Calculated properties

Within DFT-r2SCAN, an In atom (bonded to 5 O; 2.51 Å from the defect) at interstitial H (charge +1; as a hydroxyl; nearest metals Zn at 2.4 Å, In at 2.5 Å, Zn at 2.6 Å, In at 2.7 Å and Zn at 2.7 Å) in amorphous oxide of In and Zn in the atomic ratio 1:1 (remark: such values missed their lab check, which had only other elements; a learned potential made the glass; includes a lasting rearrangement of the glass) is found to have a ¹¹⁵In NQCC (C_Q) of -151 MHz and an electric-field-gradient (EFG) asymmetry η of 0.51.
Within CCSD(T)//ωB97X-D3(BJ), the gas-phase DI channel e⁻ + WBr5 → 2e⁻ + WBr4⁺ + Br (remark: not checked against measurements) is found to have a thermochemical reaction threshold ΔE(0 K) of 9.81 eV.
gaseous SeI4 (name: selenium tetraiodide) was studied in binary-encounter-Bethe (BEB) theory on Hartree-Fock orbitals with an ωB97M-V threshold (remark: not checked against measurements), where its total electron-impact ionization cross section at 70 eV equals 24.3 Å², its total electron-impact ionization cross section at 100 eV equals 22.1 Å², its total electron-impact ionization cross section at 200 eV equals 15.9 Å², its total electron-impact ionization cross section at 500 eV equals 8.65 Å² and its total electron-impact ionization cross section at 1000 eV equals 5.08 Å².
Within transition-state theory on optB88-vdW//r2SCAN+rVV10, tricarbonyl(cycloheptatriene)molybdenum adsorbed on TiN(111) covered by a complete O layer continuing the N sublattice, with H on one third of the O atoms (0.93 nm² cell) (remark: not checked against measurements) is found to have a molecular desorption activation energy from the local Arrhenius slope at 250 °C of 0.95 eV, a log10 of the molecular desorption rate constant in s⁻¹ at 150 °C of 7.0, a log10 of the molecular desorption rate constant in s⁻¹ at 250 °C of 9.1, a log10 of the molecular desorption rate constant in s⁻¹ at 350 °C of 10.6 and a log10 of the molecular desorption rate constant in s⁻¹ at 450 °C of 11.6.
Oxygen on the tellurium site in 2H-MoTe2 [P6_3/mmc, hexagonal] was studied in DD-RSH-CAM (remark: this charge state isn't settled), where its nearest-neighbour distance dNN of O (neighbour: Mo), charge -1 equals 2.03 angstrom and its off-center displacement of O (charge state -1) equals 0.84 angstrom.
Within r2SCAN+rVV10 on rescaled PBEsol geometries, the step along [010] on the (100) surface of Cu [Fm-3m] (unreconstructed, one layer high, from the vicinal (701) surface with terraces 12.5 Å wide) (remark: this method missed its lab check) is found to have a step formation energy E_step per unit cell along the step of 324 meV and an E_step per unit length of 90.8 meV/Å.
Within DD-PBE0 on HSE06 geometries, Zr on Si's site next to interstitial O in α-quartz SiO2 [P3221] (charge +2, spin 1, about C1 symmetry, nucleus: O with 2 Si at 1.61 to 1.62 Å, 2.57 Å from the atom with the most spin) is found to have a Fermi contact hyperfine coupling a_iso of ¹⁷O of -1.26 MHz, a ¹⁷O anisotropic hfi parameter (A∥ − a)/2 of -1.12 MHz, an oxygen-17 quadrupole coupling constant (QCC) of -5.55 MHz and a local spin population from Voronoi analysis of 0.008 electrons.
gadolinium-doped wurtzite Ga0.75Sc0.25N (2.08% of cation sites) (stress-free, one quasi-random Ga35Sc12GdN48 cell) was studied in r2SCAN+rVV10, where its mean BEC of Ga perpendicular to c equals 2.70 e, its average Born effective charge of Ga along the c axis equals 2.79 e, its mean BEC of Sc perpendicular to c equals 3.03 e, its average Born effective charge of Sc along the c axis equals 3.31 e, its mean BEC of Gd perpendicular to c equals 3.19 e and its average Born effective charge of Gd along the c axis equals 3.44 e.
The reaction NH2(surface) + HF(g) → F(surface) + NH3(g) on AlN(0001) (initially 0.75 ML NH2 + 0.25 ML NH3 filling the Al top sites) with 9.0 F atoms per nm² in place of NH2 (1.00 nm² cell) was studied in rev-vdW-DF2//r2SCAN+rVV10 (remark: not checked against measurements; the polar slab has an unscreened field), where its mean reaction energy between zero coverage and this coverage equals -1.33 eV and its avg. reaction energy, initial coverage 6.0 nm⁻², final coverage as stated equals -1.02 eV.
Within DFT-r2SCAN, the copper interstitial in hexagonal AlNTi2 [P6_3/mmc, hexagonal] (remark: not checked against measurements) is found to have a Cu defect formation energy (reference: elemental bulk Cu) of 1.11 eV.
Within DFT-r2SCAN, substitutional lanthanum on an tungsten site in a-WN (mean over sites) (remark: a learned potential made the glass) is found to have a q_Bader(La) of 1.64 e, a V_Bader(La) of 16.8 Å³, a m_La of 0.0 μ_B and a minimum interatomic distance to La of 2.32 angstrom.
the oxidation of the Si–H bond in SiF3-H by peracetic acid in aqueous solution (3 further explicit waters, etchant at 1 mol/L, multistep oxidation) was studied in PBE0-D3(BJ)/SMD//B3LYP-D4 (remark: this method missed its lab check; B3LYP-D4 and ωB97M-V disagree, so the saddle may be misplaced), where its largest free energy barrier at 25 °C measured from the reactants or any preceding minimum equals 51.5 kJ mol⁻¹ and its log10 k (Eyring, per bond, k in s⁻¹, 25 °C, 1 M etchant) equals 3.8.
O vacancy near the amorphous Al2O3/amorphous In3GaZn2O8 interface (2.4 Å into the amorphous In3GaZn2O8 from interface 2, total charge 0, reaction: the O vacancy + H2 → 2 H on its cations) was studied in DFT-HSE06 (remark: one path at one site in one model; not checked against measurements), where its relative energy of the initial state (zero: separated neutral site and H2 gas molecule) equals 0.66 eV, its transition-state energy relative to the isolated neutral site and gas-phase H2 equals 2.18 eV and its EFS − E(site⁰) − E(H2, gas) equals 1.09 eV.
a Si dangling bond (backed by three O) with added Cl near the interface of SiO2 on Si0.75Ge0.25(110) strained to Si (4.3 Å into the amorphous SiO2 from interface 2) was studied in DFT-HSE06 (remark: one site in one model; shallow levels aren't counted; a lower structure may be missing), where its charge state stable throughout the band gap of Si0.75Ge0.25 equals 0.00 e.
Within scalar-relativistic r2SCAN, an isolated neutral K–Au atom pair (lowest electronic state found, relative to the separate atoms) (remark: not checked against measurements) is found to have a pair potential V(r) at r = 2.2 Å of -1.397 eV and a pair potential V(r) at r = 2.4 Å of -2.267 eV.
Within ωB97M-V with measured sublimation enthalpies and rev-vdW-DF2's formation energy of the solid, the reaction Co(CH2CHCH2)(CO)3(g) + 2 Al(CH3)2Cl(g) → CoAl(s) + Al(CH3)Cl2(g) + CH3CHCH2(g) + 3/2 C2H4(g) + 3 CO(g) + H2(g) (remark: this method missed its lab check) is found to have an enthalpy of reaction at 298 K of 0.14 eV.
the transition state of the gas-phase abstraction AlH(CH3)2 + OH → Al(CH3)2 + H2O (doublet path) was studied in ωB97X-D3(BJ), where its magnitude of the imaginary wavenumber equals 1134 cm-1, its Al–O distance for the extra bond between the two reactants equals 1.90 angstrom, its Mayer bond order (MBO) of the additional Al–O bond linking the reactants equals 0.56, its Hirshfeld charge of the first reactant fragment equals 0.07 e and its fragment spin population of reactant 1 equals 0.73.
Within ωB97M-V without VV10//ωB97X-D3(BJ), gaseous Mo(C2H4)(CO)2 (name: dicarbonyl(ethylene)molybdenum) (remark: not checked against measurements) is found to have a static electronic polarizability (αxx + αyy + αzz)/3 of 14.8 Å³.
Within r2SCAN-D4/SMD//B3LYP-D4, the aqueous cleavage of the B-O bond of B(OH)2-OSi(OH)3 (a cluster model of borosilicate glass) by water (helped by H3PO4) (3 further explicit waters, etchant at 1 mol/L, associative path) (remark: this method missed its lab check) is found to have a largest free energy barrier at 25 °C measured from the reactants or any preceding minimum of 47.1 kJ mol⁻¹ and a log10 k (Eyring, per bond, k in s⁻¹, 25 °C, 1 M etchant) of 4.5.
Within optB88-vdW//rev-vdW-DF2, the reaction step from RuF5* and SiH3* to RuF4* and SiH3F* on the Ru(0001) facet (remark: the same calculation in rev-vdW-DF2 missed its lab check; a lower path, on which other bonds change too, may exist; a reactant or product has no intact minimum; further bonds break past the saddle) is found to have a transition-state energy relative to the separately adsorbed reactants of 0.80 eV.
Si–N hydrolysis at Si(OH)2-NH in cyclic Si(OH)2NH(SiH2NH)2 (silicon nitride cluster model, aq, H3PO4-assisted) (3 further explicit waters, etchant at 1 mol/L, associative path) was studied in LC-ωPBE-D3(BJ)/SMD//B3LYP-D4 (remark: this method missed its lab check), where its complexation free energy at 25 °C (reactant complex minus separated reactants) equals 9.2 kJ mol⁻¹, its G(TS1) − G(separated reactants) for Si–O formation at 25 °C equals 38.1 kJ mol⁻¹, its ΔG of the first intermediate (adduct) vs. separated reactants at 25 °C equals 17.0 kJ mol⁻¹, its Gibbs free energy change from the separated reactants to the second intermediate, an adduct, at 25 °C equals 17.4 kJ mol⁻¹, its Gibbs free energy of TS3 (H transfer) relative to the separated reactants at 25 °C equals 23.0 kJ mol⁻¹ and its relative Gibbs energy of intermediate 3 (adduct, 25 °C, separated reactants = 0) equals 15.7 kJ mol⁻¹.
H3PO4-mediated Al–Sb bond scission in the AlSb model cluster Al(OH)2(H2O)-SbH2 in water (3 further explicit waters, etchant at 1 mol/L, a path on which the metal first binds the new group) was studied in ωB97M-V/C-PCM//B3LYP-D4 (remark: this method missed its lab check; includes the metal's uptake of water; the metal may hold too few waters), where its complexation free energy at 25 °C (reactant complex minus separated reactants) equals -18.9 kJ mol⁻¹, its G(TS1) − G(separated reactants) for Al–O formation at 25 °C equals 12.4 kJ mol⁻¹, its Gibbs energy change at 25 °C from the separated reactants to the first intermediate (bond uncleaved, metal bearing a new group other than water) equals -53.7 kJ mol⁻¹, its Gibbs energy of the Al–Sb cleavage transition state (TS2) at 25 °C measured from the reactants at infinite separation equals -12.4 kJ mol⁻¹, its Gibbs energy of the second intermediate relative to the separated reactants (with the bond broken and a new group other than water on the metal, 25 °C) equals -16.0 kJ/mol and its Gibbs free energy of TS3 (H transfer) relative to the separated reactants at 25 °C equals -14.6 kJ mol⁻¹.
An O atom (bonded to 2 In and 1 Ga; 3.30 Å from the defect) at interstitial H (charge +1; as a hydroxyl; nearest metals Zn at 2.5 Å, In at 2.8 Å, In at 2.8 Å, Ga at 3.0 Å and In at 3.1 Å) in a-InGaZnO4 model prepared by cooling at 270 K/ps was studied in LAK on r2SCAN geometries (remark: such values missed their lab check; a learned potential made the glass), where its ¹⁷O quadrupolar coupling constant C_Q equals 4.61 MHz.
Within ωB97M-V//r2SCAN+rVV10, the ligand transfer F* + AlCl(CH3)2 → Cl* + AlF(CH3)2, which hands Cl to a top Hf atom (originally bonded to 5 F and 1 O) on a-HfO2 surface, F surface density 6.7 nm⁻² (1.19 nm² cell) (remark: not checked against measurements; one patch of a glass that a learned potential made; the surface is metastable, as it has a lower form) is found to have an adsorption energy of the reactant in the initial state, negative when bound of -1.91 eV, an energy of the separated products relative to the separated reactants of 0.01 eV, a ΔE_rxn (separated reactants → adsorbed products, before desorption) of -1.90 eV and an energy change on desorption of the gaseous product of 1.90 eV.